formula	case	method	remark	critical defect concentration for a 10% drop in κL at 300 K [cm^-3]	critical defect concentration for a 50% drop in κL at 300 K [cm^-3]
4H-silicon carbide	Ru atom occupying a Si lattice site (Ru_Si), 4H phase, neutral defects on hexagonal Si sites, average over crystal directions	HSE06 (partly with r2SCAN force constants) + T-matrix and Boltzmann transport	the same calculation in r2SCAN missed its lab check; from a small supercell, whose images affect the defect strongly	1.3e+18	4.8e+19